1. gaseous Sn(SiH3), name: (silyl)tin: binary-encounter-Bethe (BEB) theory on G0W0 levels//ωB97X-D3(BJ) (remark: not checked against measurements) incident electron energy at maximum ionization cross section 48 eV
2. gaseous SnH(OMe)3, name: hydridotrimethoxotin: binary-encounter-Bethe (BEB) theory on G0W0 levels//ωB97X-D3(BJ) (remark: not checked against measurements) incident electron energy at maximum ionization cross section 80 eV
3. gaseous SbOF, name: fluorooxoantimony: binary-encounter-Bethe (BEB) theory on G0W0 levels//ωB97X-D3(BJ) (remark: not checked against measurements) incident electron energy at maximum ionization cross section 85 eV
4. gaseous TeOF4, name: tetrafluorooxotellurium: binary-encounter-Bethe (BEB) theory on G0W0 levels//ωB97X-D3(BJ) (remark: not checked against measurements) incident electron energy at maximum ionization cross section 110 eV
5. gaseous GeOF2, name: difluorooxogermanium: binary-encounter-Bethe (BEB) theory on G0W0 levels//ωB97X-D3(BJ) (remark: not checked against measurements) incident electron energy at maximum ionization cross section 100 eV
6. gaseous GaH(OiPr), name: hydrido(isopropoxo)gallium: binary-encounter-Bethe (BEB) theory on G0W0 levels//ωB97X-D3(BJ) (remark: not checked against measurements) incident electron energy at maximum ionization cross section 76 eV
7. gaseous SiMe(NH2)2, name: diamido(methyl)silicon: binary-encounter-Bethe (BEB) theory on G0W0 levels//ωB97X-D3(BJ) (remark: not checked against measurements) incident electron energy at maximum ionization cross section 70 eV
8. gaseous SeH(SH), name: hydrido(sulfanyl)selenium: binary-encounter-Bethe (BEB) theory on G0W0 levels//ωB97X-D3(BJ) (remark: not checked against measurements) incident electron energy at maximum ionization cross section 58 eV
9. gaseous GeCl2(PH3), name: dichloro(phosphine)germanium: binary-encounter-Bethe (BEB) theory on G0W0 levels//ωB97X-D3(BJ) (remark: not checked against measurements) incident electron energy at maximum ionization cross section 61 eV
10. gaseous SiHEt3, name: triethylsilane: binary-encounter-Bethe (BEB) theory on G0W0 levels//ωB97X-D3(BJ) (remark: not checked against measurements) incident electron energy at maximum ionization cross section 70 eV
11. gaseous Al(iBu), name: isobutylaluminium: binary-encounter-Bethe (BEB) theory on G0W0 levels//ωB97X-D3(BJ) (remark: not checked against measurements) incident electron energy at maximum ionization cross section 64 eV
12. gaseous AlCl3(PMe3), name: trichloro(trimethylphosphine)aluminium: binary-encounter-Bethe (BEB) theory on G0W0 levels//ωB97X-D3(BJ) (remark: not checked against measurements) incident electron energy at maximum ionization cross section 68 eV